We ran r2SCAN with the gap of HSE06, with independent particles on tetragonal Sr₁₆Al₈Ta₃Nb₅O₄₈ [P4/mmm] and found that its film's extinction coefficient k at 193 nm is 1.13 and its film's refractive index n at 193 nm is 2.29.